Calculated properties

compound	case	theory	remark	spin magnetic moment per dopant atom [μB]	N local moment [μB]	spin moment on the atoms adjacent to N [μB]
Si (Fd-3m) with N on 0.463% of the Si sites (2.3×10²⁰ cm⁻³)	periodic array of neutral dopants, at the undoped r2SCAN lattice, site symmetry 3m, no spin-orbit coupling	r²SCAN	not checked against measurements; another form is close in energy, and other methods may prefer it	1	0.05	0.23